DFT results

Within HSE03, HfNbAg (#129) is found to have a volume per atom of 19.0 A^3/atom.
Li₂BaSbP (#107) was studied in PET-MAD-S 1.6 (machine-learned potential), where its volume per atom equals 23.4 A^3/atom.
In₃GaP₃As (#6) (under 6 GPa pressure) was studied in DFT-r2SCAN (remark: without LO-TO splitting), where its highest-frequency Γ mode without LO–TO splitting equals 383 cm^-1.
Within HSE06+D3(BJ), SbScSeSTe (#8) is found to have an electron band mass of 0.71 m_e.
ZrW₂Si₂ (#127) (at the lattice parameters of ZrTa₂Si₂) was studied in DFT-r2SCAN, where its nearest-neighbor distance averaged over all atoms equals 2.611 Å and its mean bond length between the W site and its 6 nearest neighbours equals 2.659 Å.
BaMgAl₃ (#119) was studied in DFT-PBEsol, where its lowest ω_opt(Γ) (< 0 if imaginary) equals 107.1 cm^-1.
Within DFT (LDA), MgCdZn2O4 (I-4m2) is found to have a C13 of 134.3 GPa, a C33 of 316.6 GPa, a C44 of 82.33 GPa, a Hill-averaged Poisson ratio of 0.308, a v_L (polycrystal) of 6.656 km/s and an isotropic aggregate V_S of 3.506 km/s.
Within HISS, Rh₂ZnSi₂ (#127) (remark: doubtful: it relaxed to a cell whose proportions differ from the given one's by over 8%) is found to have a volume per atom of 13.3 A^3/atom.
Within DFT-HSE06, BaCuO2 (Cmcm) is found to have a max. atomic spin moment m_s of 0.636 μB.
Mg₅TiAl₂ (#21) was studied in DFT-PBEsol, where its volume per atom equals 19.5 A^3/atom.
GaAlPSb (#25) (+2% isotropic strain within the (010) plane) was studied in DFT-HSE06, where its theoretical lowest direct band-gap energy E_dir equals 0.788 eV.
CdInAlSe₃Te (#1) (+2.4% uniaxial deformation along [100]) was studied in DFT-r2SCAN, where its lowest ω_opt(Γ) (< 0 if imaginary) equals 55.30 cm^-1, its average ε_∞ equals 6.497 and its n_∞ (orientational average) equals 2.549.
CuSbSn (#216) was studied in DFT-PBEsol, where its Voigt–Reuss–Hill shear modulus equals 15.75 GPa, its Young's modulus (Voigt–Reuss–Hill average) equals 44.13 GPa, its C11 equals 129.9 GPa, its C12 equals 46.98 GPa, its C44 equals 7.11 GPa and its Hill-averaged Poisson ratio equals 0.401.
Within DFT-HSE06, ZnCd3S2Se2 (Cm) is found to have a mean Cd–neighbor distance (4 nearest neighbors) of 2.594 Å and a mean Zn–neighbor distance (4 nearest neighbors) of 2.454 Å.
InSb₃SeTe₅ (#6) was studied in rVV10, where its formation energy per atom equals -0.18 eV per atom.
Within DFT-r2SCAN, CsNa₂BiBr₆ (#146) (+2.4% isotropic strain within the (0001) plane) is found to have a strain energy per atom of 2.973 meV per atom and an average in-plane stress (σ_xx + σ_yy)/2 (tensile > 0) of 0.539 GPa.
BaAgCuSi (#160) was studied in DFT-r2SCAN, where its ρ(300 K) equals 25.7 μΩ-cm.
Within DFT-r2SCAN, Ba₂Mg₂SiGe (#26) is found to have a theoretical band gap E_g of 0.27 eV.
GeHfO₄ (#65) was studied in LDA+U, where its electron band mass equals 0.35 m_e.
Within DFT-r2SCAN, GaAl₄As₄Sb (#119) is found to have a formation energy per atom of -0.50 eV per atom.
Within SevenNet-0 (machine-learned potential), BaMg₂P₂O₈ (#148) is found to have a bulk modulus of 62 GPa.
Within DFT-r2SCAN, InGa₅Sb₆ (#146) (+2% isotropic strain within the (0001) plane) (remark: without LO-TO splitting) is found to have a highest-frequency Γ mode without LO–TO splitting of 209 cm^-1.
RuIr2Ag (P3m1) was studied in DFT-HSE06, where its theoretical band gap E_g equals 0.00 eV.
Rb₃CO₃F (#176) was studied in DFT-HSE06, where its formation energy per atom equals -2.00 eV per atom.